[HSE] an O vacancy near the interface of SiO2 on Si(001) (model 2), 5.2 Å into the amorphous SiO2 from interface 1, at a site bonded to 2 Si (remark: one site in one model; shallow levels aren't counted): stable defect charge state q from VBM to CBM of Si = 0.00 e